DFT results

Within PBEsol, BaLaLi₁₀ (space group No. 47) (cell parameters taken from BaLaAg₁₀) is found to have an average nearest-neighbour interatomic distance of 2.765 Å and a first-shell ⟨d⟩ at the Li site of 2.999 Å.

Within PBE, a sheet of PbO (+1% biaxial strain in its plane) is found to have an average nearest-neighbour interatomic distance of 2.353 Å, a thickness t measured between outermost atomic centres of 2.366 Å, a shortest O–X distance (X in the first shell) of 2.353 Å and a distance from O to its farthest first-shell neighbor of 2.353 Å.

FeNiP₂Br₂ (space group No. 6) ((001)-plane biaxial strain: -3.6%, cell clamped out of plane) was studied in PBEsol, where its average nearest-neighbour interatomic distance equals 2.228 Å, its shortest P–X distance (X in the first shell) equals 2.121 Å and its distance from P to its farthest first-shell neighbor equals 2.183 Å.

TaTi2C2Si (space group P-6m2) (+1.6% uniaxial strain along [11-20], other dimensions held) was studied in r2SCAN, where its average nearest-neighbour interatomic distance equals 2.234 Å, its shortest Si–X distance (X in the first shell) equals 2.662 Å and its distance from Si to its farthest first-shell neighbor equals 2.715 Å.

NbMoSe₄ (space group No. 187) ((0001)-plane biaxial strain: -3.6%, cell clamped out of plane) was studied in rev-vdW-DF2, where its average nearest-neighbour interatomic distance equals 2.549 Å, its shortest Se–X distance (X in the first shell) equals 2.528 Å and its distance from Se to its farthest first-shell neighbor equals 2.570 Å.

In₂Al₅As₅Sb₂ (space group No. 160) ((0001)-plane biaxial strain: +2%, cell clamped out of plane) was studied in PBE, where its average nearest-neighbour interatomic distance equals 2.547 Å, its shortest Sb–X distance (X in the first shell) equals 2.676 Å and its distance from Sb to its farthest first-shell neighbor equals 2.873 Å.

CaPb₂ (space group No. 194) ((0001)-plane biaxial strain: -3%, cell clamped out of plane) was studied in r2SCAN, where its average nearest-neighbour interatomic distance equals 3.223 Å, its shortest Ca–X distance (X in the first shell) equals 3.464 Å and its distance from Ca to its farthest first-shell neighbor equals 3.733 Å.

Within PBEsol, InGaAlAs3 (space group P3m1) (+5.4% shear strain between [0001] and [11-20]) is found to have an average nearest-neighbour interatomic distance of 2.477 Å, a shortest As–X distance (X in the first shell) of 2.447 Å and a distance from As to its farthest first-shell neighbor of 2.629 Å.

Ti₃VO₈ (space group No. 12) (shear strain of +3.6% between the [010] and [100] directions) was studied in PBE, where its average nearest-neighbour interatomic distance equals 1.936 Å, its shortest V–X distance (X in the first shell) equals 1.905 Å and its distance from V to its farthest first-shell neighbor equals 1.964 Å.

AgCuSn (space group No. 139) (+2.4% [110] uniaxial strain, lateral dimensions fixed) was studied in PBE, where its average nearest-neighbour interatomic distance equals 2.754 Å, its shortest Sn–X distance (X in the first shell) equals 2.813 Å and its distance from Sn to its farthest first-shell neighbor equals 3.064 Å.

Within PBE, an ultrathin sheet of Sn₄S₅Te₂Se (-0.5% equibiaxial in-plane strain) is found to have an average nearest-neighbour interatomic distance of 2.664 Å, a thickness t measured between outermost atomic centres of 3.592 Å, a shortest S–X distance (X in the first shell) of 2.584 Å and a distance from S to its farthest first-shell neighbor of 2.641 Å.

Within r2SCAN, MgZnSSe (space group P3m1) (on the lattice of CdZnSSe) is found to have an average nearest-neighbour interatomic distance of 2.464 Å and an average of the 4 shortest interatomic distances from the Mg site of 2.533 Å.

Within r2SCAN, NbWO4 (space group I-4m2) (+2.4% biaxial strain in the (001) plane, other dimensions held) is found to have an average nearest-neighbour interatomic distance of 2.041 Å, a shortest Nb–X distance (X in the first shell) of 2.041 Å and a distance from Nb to its farthest first-shell neighbor of 2.134 Å.

cubic ScN ((111)-plane biaxial strain: +3%, cell clamped out of plane) was studied in PBE, where its average nearest-neighbour interatomic distance equals 2.304 Å, its shortest N–X distance (X in the first shell) equals 2.304 Å and its distance from N to its farthest first-shell neighbor equals 2.304 Å.

InSbSeTe₂ (space group No. 8) (cell parameters taken from BiSbSeTe₂) was studied in PBE+D3(BJ), where its average nearest-neighbour interatomic distance equals 2.874 Å and its average of the 6 shortest interatomic distances from the In site equals 2.985 Å.

Within PBEsol, an ultrathin sheet of Hf₂Se₃Te (+1.6% equibiaxial in-plane strain) is found to have an average nearest-neighbour interatomic distance of 2.693 Å, a thickness t measured between outermost atomic centres of 3.354 Å, a shortest Se–X distance (X in the first shell) of 2.647 Å and a distance from Se to its farthest first-shell neighbor of 2.675 Å.

Within PBE+D3(BJ), cinnabar-type HgO (uniaxially strained by +1.5% along [11̄00]) (remark: doubtful) is found to have an average nearest-neighbour interatomic distance of 2.070 Å, a shortest O–X distance (X in the first shell) of 2.070 Å and a distance from O to its farthest first-shell neighbor of 2.071 Å.

In₂GaAlAs₄ (space group No. 25) (shear strain of +2.4% between the [100] and [001] directions) was studied in PBE, where its average nearest-neighbour interatomic distance equals 2.537 Å, its shortest Ga–X distance (X in the first shell) equals 2.509 Å and its distance from Ga to its farthest first-shell neighbor equals 2.536 Å.

Within PBEsol, CaGa₂S₄ (space group No. 66) (+1.5% [100] uniaxial strain, lateral dimensions fixed) is found to have an average nearest-neighbour interatomic distance of 2.377 Å, a shortest Ca–X distance (X in the first shell) of 2.959 Å and a distance from Ca to its farthest first-shell neighbor of 3.021 Å.

Within PBE, MgZn5O6 (space group P31m) (-2.25% biaxial strain in the (0001) plane, other dimensions held) is found to have an average nearest-neighbour interatomic distance of 1.965 Å, a shortest Mg–X distance (X in the first shell) of 1.951 Å and a distance from Mg to its farthest first-shell neighbor of 1.961 Å.

GeWO₅ (space group No. 6) (cell parameters taken from SnWO₅) was studied in PBE, where its average nearest-neighbour interatomic distance equals 1.848 Å and its average of the 5 shortest interatomic distances from the Ge site equals 2.031 Å.

Within PBE, an ultrathin sheet of SnReS₂Se₂ is found to have an average nearest-neighbour interatomic distance of 2.479 Å, a thickness t measured between outermost atomic centres of 3.399 Å, a lattice parameter along the a axis of 3.346 Å, a unit-cell parameter b of 6.503 Å and an average of the 6 shortest interatomic distances from the Sn site of 2.738 Å.

Within r2SCAN, Ti₂Nb₃N₅ (space group No. 12) (+2% [100] uniaxial strain, lateral dimensions fixed) is found to have an average nearest-neighbour interatomic distance of 2.148 Å, a shortest Nb–X distance (X in the first shell) of 2.195 Å and a distance from Nb to its farthest first-shell neighbor of 2.242 Å.

AgSn (space group Pm-3m) (on the lattice of AgPb) was studied in PBE, where its average nearest-neighbour interatomic distance equals 3.167 Å and its average of the 8 shortest interatomic distances from the Sn site equals 3.167 Å.